Computed values

Crystal, Symmetry, Case, Theory, Remark, Result
SnZnSe2, R3m, -, DFT-PBE, doubtful: it includes the strain energy of another functional's geometry, ΔEf -0.43 eV per atom
In3GaAsSb3, "Pmm2, no. 25", "neutral Ga vacancy, periodic cell with 32 atoms", DFT-PBEsol, -, "avg. 1NN radial relaxation around the defect (+ outward, − inward) -0.204 Å; max. displacement of host atoms 0.379 Å"
(100) SrCaTi2O6 surface, "I-42m, no. 121", 10.8-Å-thick slab, DFT-PBEsol, -, specific surface energy 1.01 J/m²
Pb3SnI8, -, nanosheet, r²SCAN+D3(BJ), -, conduction band minimum below the vacuum level 3.63 eV